Computed values

Hf-Ti compound Hf5Ti in P-62m, hexagonal by r²SCAN => ⟨q_Bader⟩(Hf) -0.12 e, ⟨q_Bader⟩(Ti) 0.63 e
Ca-Co-In compound CaCo2In9 in P6/mmm, hexagonal by r²SCAN => ⟨q_Bader⟩(Ca) 1.43 e, ⟨q_Bader⟩(Co) -0.52 e, ⟨q_Bader⟩(In) -0.04 e
silver tantalum selenide Ag2TaSe4 in P-42m, tetragonal by r²SCAN+rVV10 => ⟨q_Bader⟩(Ag) 0.27 e, ⟨q_Bader⟩(Ta) 1.77 e, ⟨q_Bader⟩(Se) -0.58 e
potassium copper arsenide K2CuAs in Cmcm, orthorhombic by r²SCAN+rVV10 => ⟨q_Bader⟩(K) 0.74 e, ⟨q_Bader⟩(Cu) -0.16 e, ⟨q_Bader⟩(As) -1.32 e